At the r2SCAN meta-GGA level, a neutral Zr self-interstitial in zirconium oxide (ZrO2) (space group P4_2/nmc) (supercell size: 24 atoms) shows a theoretical largest gap near EF of 2.287 eV and a theoretical gap between the highest occupied and lowest unoccupied levels of 1.393 eV. As measured, undoped ZrO2 (tetragonal, P42/nmc) has a band gap of 5.8 eV.

According to HSE06@PBE, the ordered Mg0.5Zn0.5O(10-10) surface (space group R-3m) (5.3 Å thin film) has an ionisation energy of 6.4 eV.

According to PET-MAD-S 1.6 (machine-learned potential), PtPdSi2 (space group Pmn21) (remark: without LO-TO splitting) has a maximum zone-center phonon frequency (no LO-TO splitting) of 389 1/cm.

At the r²SCAN+rVV10 level, Sb on the Se site in SnGe2SeTe2 (space group P3m1) (site fraction 1/4) shows a theoretical largest gap near EF of 0.361 eV and a theoretical gap between the highest occupied and lowest unoccupied levels of 0.000 eV.

At the DFT (PBEsol) level, Ga on the Ta site in Ta3SiC4 (space group P-43m) (dopant: Ga, 8.33%) shows a DOS near EF (about ±0.4 eV) of 0.488 states/eV per atom.

At the DFT (PBEsol) level, ordered W0.5Mo0.5 (space group Imma) shows a DOS near EF (about ±0.2 eV) of 0.526 states/eV per atom.

According to PBE+D3(BJ), Cr on the W site (site 1 of 2) in TaW2ReSe8 (space group Pmm2) (site fraction 1/4) has a DOS near EF (about ±0.4 eV) of 0.362 states/eV per atom, a spin polarisation near the Fermi level of -9.80 %, a total magnetic moment per cell of 1.101 μB and a largest local spin magnetic moment μ_spin of 1.011 μB.

According to DFT (PBE), the PdNiSi2(001) surface (space group P2_1) (13.9 Å thin film) (remark: doubtful: it includes the strain energy of another functional's geometry) has an E_surf of 0.6 J/m^2.